Simulation summary

PBEsol ΔSCF on r2SCAN+rVV10 geometries gives an Al atom (bonded to 4 Cl) of intact adsorbed Al2Cl6 on hydroxylated alpha-phase Al2O3 (0001) with 15.3 × 10¹⁴ bridging OH groups per cm² (coverage = 0.73/nm2) (remark: not checked against measurements; partly dissociated, with a bond stretched by over 18%) an Al 2p3/2 XPS peak shift in binding energy, referenced to Al with 4 bonded Cl neighbours in Al2Cl6 vapour of -3.79 eV.